* B1 InN, on the lattice of ScN: DFT (PBE) Hill-averaged shear modulus GH 141.1 GPa, VRH Young's modulus 365.0 GPa, c11 500.1 GPa, c12 191.6 GPa, c44 132.9 GPa
* MnFeCoNi5 (Pmmm, orthorhombic): DFT (PBEsol) ΔHf -0.06 eV/atom